DFT results

Formula & Symmetry & Case & Functional & Remark & Result \\
\hline
B11 TiAg & - & +1.2% shear strain between [100] and [001] & EAM (force field) & - & elastic strain energy 0.394 meV per atom; shear stress 0.569 GPa \\
wurtzite zinc monosulfide & P63mc & +4.5% shear strain between [1-100] and [0001] & Stillinger-Weber (force field) & - & elastic strain energy 2.721 meV per atom; shear stress 1.037 GPa \\
Ge1 Sn1 & Imm2 & +3.38% shear strain between [010] and [100] & PET-MAD-S 1.6+D3(BJ) (machine-learned potential) & - & elastic strain energy 2.171 meV per atom; shear stress 0.766 GPa \\
Ca2SnTe3 & Immm & -1% uniaxial strain along [010] & DFT (PBEsol) & - & elastic strain energy 1.082 meV per atom; uniaxial normal stress (compression negative) -1.125 GPa \\
Cs2KRbPt2C4 & Cm & -3% biaxial strain in the (010) plane & DFT (PBEsol) & - & elastic strain energy 28.23 meV per atom; ⟨σ∥⟩ (tension positive) -5.932 GPa \\
Mo1 O12 Y6 & R-3 & +3% uniaxial strain along [11-20] & PET-MAD-S 1.6 (machine-learned potential) & - & elastic strain energy 5.408 meV per atom; uniaxial normal stress (compression negative) 4.268 GPa \\
In2 N4 Sc1 Y1 & R3m & -3% uniaxial strain along [0001], other dimensions held & PET-OMat-S (machine-learned potential) & - & elastic strain energy 11.61 meV per atom; uniaxial normal stress (compression negative) -9.579 GPa \\
alpha-V2O5 & Pmmn & +2.25% shear strain between [010] and [100] & DFT (r2SCAN) & - & elastic strain energy 0.936 meV per atom; shear stress 1.048 GPa \\
Al1 As1 P1 Sc1 & R3m & -0.5% biaxial strain in the (11-20) plane & PET-MAD-S 1.6 (machine-learned potential) & - & elastic strain energy 0.462 meV per atom; ⟨σ∥⟩ (tension positive) -0.589 GPa \\
C3 S1 Se2 Y6 & C2/m & +1.5% biaxial strain in the (001) plane & PET-MAD-S 1.6 (machine-learned potential) & - & elastic strain energy 5.388 meV per atom; ⟨σ∥⟩ (tension positive) 2.876 GPa \\
Br1 Cl1 I2 Rb2 & Cm & +3.38% shear strain between [001] and [010] & CHGNet 0.3.0 (machine-learned potential) & doubtful: it relaxed to a cell whose proportions differ from the given one's by over 8% & elastic strain energy 1.221 meV per atom; shear stress 0.263 GPa \\
Br2 I1 La1 & Cmc21 & +2% uniaxial strain along [100] & optB88-vdW & - & elastic strain energy 1.932 meV per atom; uniaxial normal stress (compression negative) 0.892 GPa \\